Simulation summary

The (010) surface of PtPd3Ni2Si3 in Amm2 (5.3 Å film) was studied in DFT (PBEsol), where its surface energy equals 2.2 J/m². The (001) surface of galena (PbS) (17.7 Å thick film) was studied in DFT-LDA (remark: doubtful: it includes the strain energy of another functional's geometry), where its surface energy equals 0.3 J/m². The (010) surface of lautite (CuAsS) (7.7 Å thick film) was studied in DFT-LDA (remark: doubtful: it includes the strain energy of another functional's geometry), where its surface energy equals 0.7 J/m². The (0001) surface of omega-Zr in P6/mmm, #191 (11.5 Å thick film) was studied in r2SCAN meta-GGA (remark: doubtful: it includes the strain energy of another functional's geometry), where its surface energy equals 2.2 J/m². Experimentally, Zr (α (hcp), P63/mmc) has a mean surface energy of 1.9 J/m². Within DFT (PBE), the (10-10) surface of BiPd in P6$_3$/mmc, #194 (11.1 Å thick film) (remark: doubtful: it includes the strain energy of another functional's geometry) is found to have a surface energy of 0.7 J/m². Within DFT (PBE), the (110) surface of TiPdZn$_2$ in P4/mmm, #123 (8.5 Å thick film) (remark: doubtful: it includes the strain energy of another functional's geometry) is found to have a surface energy of 1.3 J/m². The (11-20) surface of InGaSbAs in P3m1 (4.3 Å film) was studied in DFT-LDA (remark: doubtful: it includes the strain energy of another functional's geometry), where its surface energy equals 0.4 J/m². The (100) surface of stannite Cu2CdGeSe4 in I-42m (8.6 Å film) was studied in PET-MAD-S 1.6 (machine-learned potential), where its surface energy equals 0.7 J/m². The (11-20) surface of Mo$_3$CrN$_4$ in P-6m2, #187 (5.6 Å thick film) was studied in DFT (PBEsol) (remark: doubtful), where its surface energy equals 2.6 J/m². Within DFT-LDA, the (010) surface of Mo$_3$Al in Immm, #71 (8.8 Å thick film) (remark: doubtful: it includes the strain energy of another functional's geometry) is found to have a surface energy of 2.8 J/m². The (010) surface of Pt$_2$GeSi in P2$_1$/m, #11 (7.3 Å thick film) was studied in DFT-LDA (remark: doubtful: it includes the strain energy of another functional's geometry), where its surface energy equals 1.6 J/m². Within MACE-MPA-0 (machine-learned potential), the (0001) surface of quartz-type GeO$_2$ (5.8 Å thick film) is found to have a surface energy of 1.5 J/m². The (110) surface of OsRhAl$_2$ in Fm-3m, #225 (8.4 Å thick film) was studied in DFT (PBEsol), where its surface energy equals 2.6 J/m². The (110) surface of NbMo in Pm-3m, #221 (11.4 Å thick film) was studied in RPBE (remark: doubtful: it includes the strain energy of another functional's geometry), where its surface energy equals 2.5 J/m². The (101) surface of Co$_2$NiSi$_6$ in I4/mmm, #139 (14.8 Å thick film) was studied in DFT (PBEsol) (remark: doubtful: it includes the strain energy of another functional's geometry), where its surface energy equals 1.9 J/m². The (100) surface of HfZrSe$_4$ in I-4m2, #119 (7.9 Å thick film) was studied in DFT (PBE) (remark: doubtful: it includes the strain energy of another functional's geometry), where its surface energy equals 0.2 J/m².